Crystal, Case, Theory, Remark, "Transition-state energy relative to an isolated neutral dangling bond, gas-phase H2 and a hole at the valence-band maximum of InP [eV]", "ΔE of the final state (reference: dangling bond alone at q = 0, free H2, one hole at the InP VBM) [eV]"
In dangling bond with two P and one O back bonds near the interface between Al2O3 and In-terminated InP(001), "0.5 Å into the InP from interface 1, the upper cation-terminated (001) face of InP against Al2O3, total charge +1, reaction: In-H + H in a bond of the channel → bare In + H2", r²SCAN, one path at one site in one model; the bonds that change differ from those named; an end point may not be fully relaxed; not checked against measurements, -0.10, -1.20